Simulation summary

When tetragonal BaSrBi₆ in #123 (-3% uniaxial strain along [100]) is calculated with PBEsol, the D(E) averaged from about 0.2 eV below to about 0.2 eV above EF is 0.531 states/eV per atom and the stress along the uniaxial loading direction (positive for tension) is -0.767 GPa.
We ran r2SCAN on monoclinic Ta₂Nb₄C₃ in #12 (C2/m order with 44% unlike pairs) and found that its D(E) averaged from about 0.2 eV below to about 0.2 eV above EF is 0.265 states/eV per atom.
We ran PBE+D3(BJ) on trigonal AlB₃N₂P₂ in #156 and found that its D(E) averaged from about 0.2 eV below to about 0.2 eV above EF is 0.163 states/eV per atom.
When tetragonal Fe₃CoPdNi in #99 is calculated with PBE, the D(E) averaged from about 0.2 eV below to about 0.2 eV above EF is 0.954 states/eV per atom, the spin polarization near EF is -68.26 % and the maximum atom-resolved spin moment is 2.881 μ_B.
We ran PBE on CuO in P42/mmc (at 6 GPa) and found that its D(E) averaged from about 0.2 eV below to about 0.2 eV above EF is 0.568 states/eV per atom and its Fermi-surface average of vF is 2.906 10⁵ m/s.
When cubic Mg₄ReN₄ in #215 (+1.5% biaxial strain in the (001) plane) is calculated with PBEsol, the D(E) averaged from about 0.2 eV below to about 0.2 eV above EF is 0.538 states/eV per atom, the spin polarization near EF is 41.02 %, the maximum atom-resolved spin moment is 1.140 μ_B, the energy difference ΔE with respect to the unstrained lattice is 4.312 meV atom⁻¹ and the average in-plane stress (tensile positive) is 3.735 GPa.
When cuprostibite (dicopper antimonide) (-1.5% uniaxial strain along [110]) is calculated with LDA, the D(E) averaged from about 0.2 eV below to about 0.2 eV above EF is 0.296 states/eV per atom.
When CaF2-type cobalt disilicide (at 3 GPa) is calculated with LDA, the D(E) averaged from about 0.2 eV below to about 0.2 eV above EF is 0.344 states/eV per atom and the Fermi-surface average of vF is 7.505 10⁵ m/s.
We ran PBEsol on orthorhombic HfNbSiGe in #25 and found that its D(E) averaged from about 0.2 eV below to about 0.2 eV above EF is 0.482 states/eV per atom.
When orthorhombic Ti₂SeS in #25 (+2.4% biaxial strain in the (010) plane) is calculated with LDA (remark: doubtful), the D(E) averaged from about 0.2 eV below to about 0.2 eV above EF is 0.197 states/eV per atom.
We ran rSCAN on a sheet of CdFePBr (remark: not the ground state) and found that its D(E) averaged from about 0.2 eV below to about 0.2 eV above EF is 0.171 states/eV per atom, its spin polarization near EF is -40.34 % and its maximum atom-resolved spin moment is 2.843 μ_B.
When Mn2Co3Pt3 in P-4m2 is calculated with PBE, the D(E) averaged from about 0.2 eV below to about 0.2 eV above EF is 1.363 states/eV per atom, the spin polarization near EF is -7.60 % and the maximum atom-resolved spin moment is 3.394 μ_B.
When tetragonal La₂FeAlO₆ in #123 is calculated with PBEsol, the D(E) averaged from about 0.2 eV below to about 0.2 eV above EF is 0.252 states/eV per atom and the spin polarization near EF is -57.74 %.
We ran r2SCAN on W2IrPt in Pmm2 (-2.25% biaxial strain in the (100) plane) and found that its D(E) averaged from about 0.2 eV below to about 0.2 eV above EF is 0.479 states/eV per atom, its Fermi-surface average of vF is 5.230 10⁵ m/s, its energy difference ΔE with respect to the unstrained lattice is 34.42 meV atom⁻¹ and its average in-plane stress (tensile positive) is -16.77 GPa.
We ran PBEsol on hexagonal Ir₄SiPd in #187 and found that its D(E) averaged from about 0.2 eV below to about 0.2 eV above EF is 0.861 states/eV per atom.
We ran r2SCAN on rhombohedral RuCo₃GeSi₃ in #146 and found that its D(E) averaged from about 0.2 eV below to about 0.2 eV above EF is 0.407 states/eV per atom, its spin polarization near EF is -56.57 % and its maximum atom-resolved spin moment is 0.455 μ_B.